Simulation summary

Crystal & Space group & Functional & Result \\
\hline
tetragonal Ir2 V3 & P4/mmm & SOGGA11 & density of states within about 0.2 eV of the Fermi level 1.045 states/eV per atom \\
HfTaCoSi2 & I-4m2 & BEEF-vdW & volume 15.8 Å³/atom \\
MoRhNiAg & P4mm & HSE06 & density of states within about 0.2 eV of the Fermi level 0.731 states/eV per atom; mean Fermi velocity 4.267 10⁵ m/s \\
Bi2Ge2Se7 & C2/m & LAK & onset of strong absorption (10 per μm) 1.025 eV; reflectance at 589 nm 37.17 %; refractive index at 589 nm 3.458; extinction coefficient at 589 nm 1.463; refractive index at 193 nm 1.472; extinction coefficient at 193 nm 1.604 \\